{"formula": "(Ba, Ta) co-doped monoclinic Hf0.5Zr0.5O2 (P21/c) with 3.12% Ba and 6.25% Ta on the cation sites", "case": "zero external stress, random alloy modelled by one Zr15Hf14Ta2BaO64 SQS", "xc": "r²SCAN+rVV10", "average dynamical charge of Ta, Born (transverse) [e]": 6.21, "average dynamical charge of Hf, Born (transverse) [e]": 5.22, "average dynamical charge of Zr, Born (transverse) [e]": 5.28, "average dynamical charge of Ba, Born (transverse) [e]": 2.89, "average dynamical charge of O, Born (transverse) [e]": -2.62}
{"formula": "(Sr, Ta) co-doped monoclinic Hf0.5Zr0.5O2 (P21/c) with 6.25% Sr and 12.5% Ta on the cation sites", "case": "zero external stress, random alloy modelled by one Hf13Zr13Ta4Sr2O64 SQS", "xc": "r²SCAN+rVV10", "average dynamical charge of Ta, Born (transverse) [e]": 6.12, "average dynamical charge of Hf, Born (transverse) [e]": 5.21, "average dynamical charge of Zr, Born (transverse) [e]": 5.30, "average dynamical charge of Sr, Born (transverse) [e]": 2.62, "average dynamical charge of O, Born (transverse) [e]": -2.60}
{"formula": "Hf0.5Zr0.5O2 in the tetragonal P42/nmc phase with 6.25% magnesium and 12.5% tantalum substitution on the cation sublattice", "case": "zero external stress, random alloy modelled by one Hf13Zr13Ta4Mg2O64 SQS", "xc": "r²SCAN+rVV10", "remark": "the tetragonal cell is distorted, and is tetragonal only on average", "average dynamical charge of Ta, Born (transverse) [e]": 6.25, "average dynamical charge of Hf, Born (transverse) [e]": 5.26, "average dynamical charge of Zr, Born (transverse) [e]": 5.37, "average dynamical charge of Mg, Born (transverse) [e]": 2.33, "average dynamical charge of O, Born (transverse) [e]": -2.62}